Computed values

| crystal | symmetry | system | method | remark | result |
|---|---|---|---|---|---|
| tetragonal Re2Al | #139 | - | r2SCAN | - | softest optical mode frequency at q = 0 (negative if unstable) 210.9 1/cm; e-ph resistivity at room temperature (I ∥ ab) 13.03 micro-ohm cm; 300 K lattice-scattering resistivity along c 21.95 micro-ohm cm; λep 0.371; mean free path le of conduction electrons at room temperature 10.30 nm |
| α-Ti | P63/mmc | +0.5% biaxial strain in the (10-10) plane | GFN1-xTB (tight binding) | - | strain energy 1.242 meV/atom; average of the two in-plane principal stresses (tension taken as positive) 1.173 GPa |
| tetragonal AlB2N3 | #115 | at a pressure of 1.5 GPa | HSE06 | - | calculated band-gap energy 3.54 eV |
| tetragonal ordered Na0.5Li0.5GaTe2 | #82 | - | r2SCAN | doubtful | average electron effective mass 0.62 m_0 |